[transition-state theory on r²SCAN+rVV10 (no better than guessing on published processes)] bare Cu(111) versus amorphous SiO2 with 4.1 OH per nm², initial uptake of tetrakis(dimethylamido)zirconium after the inhibitor acetic acid (100 Pa; a layer with a one-molecule gap in each cell wherever it stays), precursor at 10 Pa (remark: this method missed its lab check on sticking probabilities; first steps on ideal surfaces, not a film's selectivity; one patch of a glass that a learned potential made; the limits are for a further step that takes 1 s or no time; the slab has a lower form; this approach missed its lab check on selectivity; uptake on Cu(111) is rough; uptake on SiO2 is rough): lower limit of the common logarithm of the Cu(111)-to-SiO2 uptake-rate ratio at 150 °C = -3.1, lower limit of the common logarithm of the Cu(111)-to-SiO2 uptake-rate ratio at 250 °C = -3.1, upper bound on log10 of the uptake-rate ratio, Cu(111) to SiO2, at 150 °C = -0.9, upper bound on log10 of the uptake-rate ratio, Cu(111) to SiO2, at 250 °C = -1.5